## SiO2 on (110) silicon, Si atom (bonded to 3 O at 1.61 to 1.64 Å and 1 Si at 2.43 Å; 1.3 Å from the defect's centre; 0.6 Å into the amorphous SiO2 from the interface) at an O vacancy (charge 0; 0.2 Å into the amorphous SiO2 from the interface) in a stack
r2SCAN ΔSCF on HSE06 geometries results
remark: atoms' shifts narrowly missed their lab check; one small model of the interface; the frozen core made Si's shifts 12% too large in test molecules; includes this model's interface dipole
core-level Si 2p binding-energy shift (relative to the mean line inside the Si without the defect): 2.53 eV